Sr2Ni4Sb3As in P-4m2 | r2SCAN | Ni 3d orbital occupancy per atom: 9.0 | normalized first moment of the occupied Ni 3d projected density of states about E_F: -1.77 eV | Sb 5s orbital occupancy per atom: 1.7 | normalized first moment of the occupied Sb 5s projected density of states about E_F: -9.90 eV | Sb 5p orbital occupancy per atom: 3.9 | normalized first moment of the occupied Sb 5p projected density of states about E_F: -3.42 eV